Simulation summary

MgNi2Ge2 in I4/mmm was studied in r2SCAN, with independent particles, where its film's extinction coefficient k at 248 nm equals 2.10 and its film's refractive index n at 248 nm equals 1.71. Sc6MoO12 in R-3 was studied in r²SCAN, where its lattice thermal conductivity in its best direction at 300 K by the Boltzmann equation in r2SCAN equals 6.05 W/(m K). BaCaTi2O6 in Amm2 was studied in HSE06, of the electrons alone, at long wavelengths, where its birefringence equals 0.098 and its refractive index equals 2.086. Bi4As2Se3 in P-3m1 was studied in r²SCAN, where its bulk modulus equals 30 GPa. Within r2SCAN+U, ZnV3O8 in Iba2 is found to have a lowest optical vibration of 69 cm⁻¹. Within HSE06, with r2SCAN's spin-orbit correction, monoclinic HfO2 in P21/c is found to have a calculated band gap in the photodiode of 5.68 eV. Within r²SCAN, Sr2SiO3Cl2 in I4/m is found to have a volume of 19 Å³ per atom. MoRu3 in P6_3/mmc was studied in r²SCAN, where its shear modulus equals 172 GPa and its Young's modulus equals 439 GPa. Sr3AlP3 in Cmce was studied in r2SCAN+rVV10, where its lattice thermal conductivity along a at 300 K by the Boltzmann equation in r2SCAN equals 2.39 W/(m K), its lattice thermal conductivity along b at 300 K by the Boltzmann equation in r2SCAN equals 2.44 W/(m K), its lattice thermal conductivity along c at 300 K by the Boltzmann equation in r2SCAN equals 2.88 W/(m K), its free path beyond which half of the heat is carried at 300 K by the Boltzmann equation in r2SCAN equals 58.0 nm, its mean lattice thermal conductivity with one isotope of each element at 300 K by the Boltzmann equation in r2SCAN equals 2.57 W/(m K) and its share of the heat-carrying phonons' scattering that is by four-phonon collisions at 300 K by the Boltzmann equation in r2SCAN equals 5.0 %. Mg5VRh6 in Cmmm was studied in r²SCAN, where its volume equals 14 Å³ per atom. BaGeS3 in P21/c (gap: HSE06, wavelength: 589, thickness: 500) was studied in an independent-particle absorption spectrum (r2SCAN, shifted to HSE06's gap), where its calculated height of the onset of absorption above the band gap equals 0.20 eV, its refractive index at 589 nm equals 2.30 and its birefringence at 589 nm equals 0.145. Within r2SCAN+rVV10, the (1 0 0) face of Y6Ir5 in Immm is found to have a work function of 3.5 eV. Pd2In3 in P-3m1 was studied in anisotropic Eliashberg theory in r2SCAN, where its superconducting temperature by anisotropic Eliashberg theory in r2SCAN, with any correction for spin-orbit coupling equals 0.0 K. BaMg6Zn2 in P2/m was studied in vdW-DF-cx, where its volume equals 25 Å³ per atom. AgCd2GaSe4 in Cm was studied in G0W0@r2SCAN (with r2SCAN's spin-orbit coupling added), where its calculated least direct gap by G0W0 with spin-orbit coupling equals 0.49 eV and its calculated excess of the least direct gap over the band gap by G0W0 with spin-orbit coupling equals 0.00 eV. Within HSE06, bismuth orthoborate in P2_1/c is found to have a calculated least direct gap of 4.43 eV and a calculated band gap with spin-orbit coupling of 3.95 eV.